DFT results

non-crystalline zinc indium zirconium oxide (Zn0.64In0.22Zr0.14O1.25) by r²SCAN with HSE06's shift (remark: a learned potential made the glass) → refractive index at 633 nm 2.093
non-crystalline ITZO (Zn:In:Sn = 48:38:14) by r²SCAN with HSE06's shift (remark: a learned potential made the glass) → refractive index at 633 nm 2.124
non-crystalline SiN0.515 (2.391 g/cc) by r²SCAN with HSE06's shift (remark: a learned potential made the glass; this method failed a lab check: refractive index) → refractive index at 633 nm 3.224
amorphous B58N35C7 at 3.240 g/cm³ by r²SCAN with HSE06's shift (remark: a learned potential made the glass; this method failed a lab check: refractive index) → refractive index at 633 nm 2.762
amorphous Ga53In26Zn21 oxide by r²SCAN with HSE06's shift (remark: a learned potential made the glass) → refractive index at 633 nm 1.986
non-crystalline zinc indium silicon oxide (Zn0.37In0.35Si0.28O1.455) by r²SCAN with HSE06's shift (remark: a learned potential made the glass) → refractive index at 633 nm 1.880
non-crystalline Si0.657N0.343:H (33 at.% H, 2.417 g/cc) by r²SCAN with HSE06's shift (remark: a learned potential made the glass; this method failed a lab check: refractive index) → refractive index at 633 nm 2.767
non-crystalline tin zinc gallium oxide (Sn0.38Zn0.34Ga0.28O1.52) by r²SCAN with HSE06's shift (remark: a learned potential made the glass) → refractive index at 633 nm 2.030